At the optB88-vdW level, the (001) Ta₂WGe₃Si₃ surface (C2) (13.2 Å film) shows a work function φ of 4.47 eV.
At the LDA level, the (001) surface plane of tantalum niobium carbide (Ta₄NbC₄) (I4/m) (6.7 Å film) shows a work function φ of 3.63 eV.
At the PBEsol level, the (100) intermetallic PdAu₄In surface (C2/m) (8.7 Å film) shows a work function φ of 5.09 eV.
According to HSE12s+SOC, a (001) thin film of lanthanum aluminum germanide (LaAlGe₂) (about 7 Å thick (on the ordered crystal's own axes), with Cu for the outermost Al) (remark: doubtful: this k-mesh is coarse for a metal) has a work function φ of 3.99 eV.
According to optB88-vdW, the (001) intermetallic Ba₃AuAg₃ surface (C2/m) (15.9 Å film) has a work function φ of 2.71 eV.
At the PBEsol level, a (111) thin film of intermetallic DyAl₃ (about 7 Å thick) shows a work function φ of 3.83 eV.
At the r2SCAN+rVV10+SOC level, the (0001) surface plane of iridium platinum antimonide (IrPt₃Sb₈) (R3̄) (7.5 Å film) shows a work function φ of 4.63 eV.
At the rev-vdW-DF2 level, the (10-10) surface of LaPdHg (P-62m) (13.4 Å film) shows a work function φ of 3.34 eV.
At the r2SCAN level, the (112̄0) surface plane of zirconium boride (Zr₂B) (R3m) (9.5 Å film) (remark: doubtful: the cells may differ in a second way, such as a distortion that only some of them made, so their differences needn't come from the stated change) shows a work function φ of 3.23 eV.
At the BEEF-vdW level, the (11-20) surface of HfTi3Bi2P2 (P3m1) (7.3 Å film) shows a work function φ of 4.39 eV.
According to r2SCAN+rVV10, the (100) intermetallic Fe₇Ga₃ surface (C2/m) (12.7 Å film) has a work function φ of 4.32 eV.
According to r2SCAN, the (110) Cu₂AlTeSe₂ surface (Cmc2₁) (11.9 Å film) has a work function φ of 5.43 eV.